When Mn2PtGe (P4/mmm) (-3.6% uniaxial strain along [100]) is calculated with DFT-PBEsol, the mean density of states in a window of roughly ±0.2 eV centred on E_F is 0.741 states/eV per atom, the Fermi-surface average of v_F is 2.726 10⁵ m/s, the degree of spin polarisation around E_F is -9.53 %, the largest single-site spin moment (m_max) is 2.609 μB, the strain energy E_s is 7.633 meV per atom and the σ (uniaxial, tension positive) is -5.118 GPa. When Al3Cu2La (P6/mmm) is calculated with MS-PBEl, the mean density of states in a window of roughly ±0.2 eV centred on E_F is 0.297 states/eV per atom. We ran r2SCAN+D3(BJ) on D022 Pt3V (ε_[110] = +1.5%, uniaxial) and found that its mean density of states in a window of roughly ±0.2 eV centred on E_F is 0.769 states/eV per atom, its Fermi-surface average of v_F is 3.883 10⁵ m/s, its degree of spin polarisation around E_F is 43.87 %, its largest single-site spin moment (m_max) is 1.309 μB, its strain energy E_s is 3.797 meV per atom and its σ (uniaxial, tension positive) is 5.258 GPa. Experiment gives unstrained Pt3V (phase not stated) an ordered moment of 1 μB (for V, 1.7 K, atomically ordered). We ran r2SCAN+SOC on MoVC (Cmmm) and found that its mean density of states in a window of roughly ±0.2 eV centred on E_F is 0.699 states/eV per atom. When Nb2Ti2CN3 (Amm2) is calculated with BEEF-vdW, the mean density of states in a window of roughly ±0.2 eV centred on E_F is 0.729 states/eV per atom. When Sc3Co2Ga (P4/mmm) (-3.6% uniaxial strain along [001]) is calculated with optB86b-vdW, the mean density of states in a window of roughly ±0.2 eV centred on E_F is 0.513 states/eV per atom, the degree of spin polarisation around E_F is 24.02 % and the largest single-site spin moment (m_max) is 0.634 μB. When PtPdMg2Sr2Si4 (C222) (+2.25% equibiaxial strain in (100)) is calculated with DFT (LDA), the mean density of states in a window of roughly ±0.2 eV centred on E_F is 0.316 states/eV per atom, the strain energy E_s is 10.75 meV per atom and the mean in-plane stress (negative in compression) is 3.970 GPa. When Au2LaCaAs2 (P-3m1) is calculated with DFT (LDA), the mean density of states in a window of roughly ±0.2 eV centred on E_F is 0.406 states/eV per atom. When ScLaP2 (R-3m) is calculated with DFT-r2SCAN, the mean density of states in a window of roughly ±0.2 eV centred on E_F is 0.088 states/eV per atom. When BiAg3S2Te2 (C2) is calculated with r2SCAN+SOC, the mean density of states in a window of roughly ±0.2 eV centred on E_F is 0.469 states/eV per atom. When InNbTaC (P-3m1) is calculated with MS-PBEl, the mean density of states in a window of roughly ±0.2 eV centred on E_F is 0.411 states/eV per atom. We ran r2SCAN+SOC on SnPdLa (P-6m2) and found that its mean density of states in a window of roughly ±0.2 eV centred on E_F is 0.423 states/eV per atom and its Fermi-surface average of v_F is 5.038 10⁵ m/s. We ran MS2 on CaMgZn2Al2 (P-3m1) (on the lattice of BaMgZn2Al2) and found that its mean density of states in a window of roughly ±0.2 eV centred on E_F is 0.414 states/eV per atom. When Si3C2Ge (I-4m2) (+3% (100) biaxial strain, out-of-plane dimension fixed) is calculated with DFT-r2SCAN, the mean density of states in a window of roughly ±0.2 eV centred on E_F is 0.154 states/eV per atom, the directionally averaged bare plasma frequency is 3.657 eV, the direction-averaged ρλ is 28.76 10⁻¹⁶ Ω m², the strain energy E_s is 25.53 meV per atom and the mean in-plane stress (negative in compression) is 9.866 GPa. When LuZrZn6 (P-6m2) is calculated with AM05, the mean density of states in a window of roughly ±0.2 eV centred on E_F is 0.398 states/eV per atom. We ran r2SCAN+SOC on BiIn2Au2Sb (P-4m2) (+2% equibiaxial strain in (001)) and found that its mean density of states in a window of roughly ±0.2 eV centred on E_F is 0.373 states/eV per atom, its strain energy E_s is 6.329 meV per atom and its mean in-plane stress (negative in compression) is 1.770 GPa. When AlSnMg6 (P4/mmm) is calculated with mBEEF (remark: doubtful: the k-mesh, or the interpolation on it, may be too coarse), the mean density of states in a window of roughly ±0.2 eV centred on E_F is 0.411 states/eV per atom. When CaCu2As2 (P-3m1) is calculated with BEEF-vdW, the mean density of states in a window of roughly ±0.2 eV centred on E_F is 0.663 states/eV per atom. We ran vdW-DF3-opt1 on Rh6ZrSc (P4/mmm) and found that its mean density of states in a window of roughly ±0.2 eV centred on E_F is 0.936 states/eV per atom. We ran r2SCAN-L on L10 PtV (-2% equibiaxial strain in (001)) and found that its mean density of states in a window of roughly ±0.2 eV centred on E_F is 0.688 states/eV per atom, its Fermi-surface average of v_F is 4.710 10⁵ m/s, its strain energy E_s is 18.74 meV per atom and its mean in-plane stress (negative in compression) is -10.84 GPa. We ran DFT (LDA) on NiYP2 (I-4m2) and found that its mean density of states in a window of roughly ±0.2 eV centred on E_F is 0.308 states/eV per atom and its Fermi-surface average of v_F is 6.118 10⁵ m/s. When FeSr2O2F2 (I4/mmm) is calculated with r2SCAN-L, the mean density of states in a window of roughly ±0.2 eV centred on E_F is 0.295 states/eV per atom, the degree of spin polarisation around E_F is -77.97 % and the largest single-site spin moment (m_max) is 3.249 μB. When TaNb (Cmmm) (at the lattice parameters of NbMo) is calculated with WC, the mean density of states in a window of roughly ±0.2 eV centred on E_F is 1.330 states/eV per atom and the Fermi-surface average of v_F is 5.635 10⁵ m/s. When AgAuZnLa (R3m) is calculated with DFT-r2SCAN, the mean density of states in a window of roughly ±0.2 eV centred on E_F is 0.679 states/eV per atom, the Fermi-surface average of v_F is 4.761 10⁵ m/s, the directionally averaged bare plasma frequency is 4.875 eV, the in-plane Drude plasma frequency is 5.566 eV, the c-axis Drude plasma frequency is 3.059 eV and the direction-averaged ρλ is 12.06 10⁻¹⁶ Ω m². We ran MGGAC on PdCoGe4 (R-3m) (-3% (0001) biaxial strain, out-of-plane dimension fixed) and found that its mean density of states in a window of roughly ±0.2 eV centred on E_F is 0.265 states/eV per atom. When MgIr2Ga (Fm-3m) is calculated with DFT-r2SCAN, the mean density of states in a window of roughly ±0.2 eV centred on E_F is 0.239 states/eV per atom and the Fermi-surface average of v_F is 10.46 10⁵ m/s. When SnPt4 (I4/m) is calculated with DFT-PBEsol, the mean density of states in a window of roughly ±0.2 eV centred on E_F is 0.744 states/eV per atom. When Au3V (P4/nmm) is calculated with DFT-HSE06, the mean density of states in a window of roughly ±0.2 eV centred on E_F is 0.440 states/eV per atom. When Ru3Nb (Pmm2) is calculated with HISS, the mean density of states in a window of roughly ±0.2 eV centred on E_F is 0.757 states/eV per atom and the Fermi-surface average of v_F is 4.687 10⁵ m/s. When L12 Rh3Ta (ε_[001] = +1.2%, uniaxial) is calculated with r2SCAN+rVV10, the mean density of states in a window of roughly ±0.2 eV centred on E_F is 0.486 states/eV per atom, the Fermi-surface average of v_F is 5.563 10⁵ m/s, the strain energy E_s is 2.126 meV per atom and the σ (uniaxial, tension positive) is 4.000 GPa. We ran r2SCAN-L on In5N4P (R3m) (ε_[0001] = -0.75%, uniaxial) and found that its mean density of states in a window of roughly ±0.2 eV centred on E_F is 0.069 states/eV per atom. We ran DFT-PBEsol on beta1-AlCu3 (+2% equibiaxial strain in (111)) and found that its mean density of states in a window of roughly ±0.2 eV centred on E_F is 0.272 states/eV per atom, its Fermi-surface average of v_F is 11.61 10⁵ m/s, its strain energy E_s is 10.07 meV per atom and its mean in-plane stress (negative in compression) is 6.561 GPa.